Q: What does r²SCAN+U give for monoclinic perovskite bismuth manganite (C2/c, monoclinic) (for T = 600 K)?
A: The frequency ω at which the normalized cumulative κ$_{L}$ of 100 nm grains reaches 50% is 53 1/cm and the frequency ω at which the normalized cumulative κ$_{L}$ of 100 nm grains reaches 90% is 325 1/cm.